Cd3HgF8 in #6 / DFT-PBEsol / mean electron effective mass 0.31 electron masses
Hf2TeSe4S2 in #5 / r2SCAN+rVV10 (remark: doubtful) / mean electron effective mass 1.08 electron masses
Na4PdPtSe4 in #8 / WC / mean electron effective mass 0.62 electron masses
K2SnCl2I4 in #12 / DFT-r2SCAN / mean electron effective mass 0.46 electron masses
Li2CdGeS2Se2 in C2 / optB88-vdW / mean electron effective mass 0.20 electron masses
K3Bi3TeS2Se3 in #8 / SCAN / mean electron effective mass 0.20 electron masses
Sn2GeSi7 in #160 / DFT-r2SCAN (remark: doubtful: the gap is so narrow that the bands may be inverted) / mean electron effective mass 0.31 electron masses
In2GaBP3Sb in #38 / DFT-PBEsol (remark: doubtful: the gap is so narrow that the bands may be inverted) / mean electron effective mass 0.08 electron masses
Ca2In2O5 in #121 / DFT (LDA) / mean electron effective mass 0.30 electron masses
Zn2SnSiSbP3 in P1 / DFT-PBEsol (remark: doubtful) / mean electron effective mass 0.32 electron masses
In4Al3P6As in #160 / DFT-r2SCAN / mean electron effective mass 0.39 electron masses
K2Li2MgZnTe4 in Cm / TASK / mean electron effective mass 0.30 electron masses
TiSiC2 in #115 / SCAN+rVV10 / mean electron effective mass 0.52 electron masses
ZrPt2S6 in #12 / DFT-r2SCAN (remark: doubtful) / mean electron effective mass 0.81 electron masses
SrBaPCl in #156 / DFT-r2SCAN / mean electron effective mass 0.38 electron masses
BaSrIn4O8 in #6 / HISS+SOC / mean electron effective mass 0.34 electron masses
MgZnSeTe in #160 / GLLB-SC / mean electron effective mass 0.15 electron masses
CuHg2BS4 in I-4 / DFT-HSE06 / mean electron effective mass 0.17 electron masses
CaInSiH in P3m1 / optB88-vdW / mean electron effective mass 0.27 electron masses
lithium triniobate in #15 / DFT (LDA) / mean electron effective mass 1.42 electron masses
BeZnTeSe in #26 / DFT-r2SCAN / mean electron effective mass 0.32 electron masses
AgMg2BO4 in #121 / rVV10 / mean electron effective mass 0.36 electron masses
ZnPb4SSe4 in #44 / TASK / mean electron effective mass 0.26 electron masses
Na2AgNbO4 in #121 / DFT-HSE06 / mean electron effective mass 0.64 electron masses